With crystal optics for second-harmonic generation (r2SCAN's bands, shifted to HSE06's gap), we obtain for triclinic LiHgBF6 (P1, triclinic) (wavelength: 532) a birefringence Δn at 532 nm of 0.081 and a minimum phase-matchable wavelength of 213 nm.
With crystal optics for second-harmonic generation (r2SCAN+rVV10's bands, shifted to HSE06's gap), we obtain for PN2H (Cc) (wavelength: 532) a birefringence Δn at 532 nm of 0.074 and a shortest phase-matched second-harmonic wavelength of 301 nm.
With crystal optics for second-harmonic generation (r2SCAN+rVV10's bands, shifted to HSE06's gap), we obtain for β-gallium oxide hydroxide (wavelength: 532) a birefringence Δn at 532 nm of 0.014.